First-principles data

Y₄InS₂ (#11), In-site Ge, 1 out of 4 by LDA → density of states within about 0.4 eV of the Fermi level 0.653 states/eV per atom
MnReIr8 (P4/m) by HSE06 → density of states within about 0.4 eV of the Fermi level 0.568 states/eV per atom, spin polarisation near the Fermi level 2.42 %, highest zone-centre vibration of the computed cell 238.3 cm⁻¹, largest spin moment on one atom 4.151 μB
Ca₃Pd₂As₄ (#12), neutral missing Ca atom (site 1 of 2), 36-atom supercell by r²SCAN+SOC (remark: doubtful) → density of states within about 0.4 eV of the Fermi level 0.373 states/eV per atom
TiIrRhGa (I-4m2), neutral Ga vacancy, 32-atom cell by HSE06 → density of states within about 0.4 eV of the Fermi level 0.270 states/eV per atom